First-principles data

According to DFT (LDA), Co₅Ge in Cmmm, No. 65 has a net magnetic moment of 0.83 μB per atom.
At the SCAN+rVV10 level, Fe4Ni3 in I4/mmm (-3.6% uniaxial strain along [001]) shows a net magnetic moment of 1.90 μB per atom.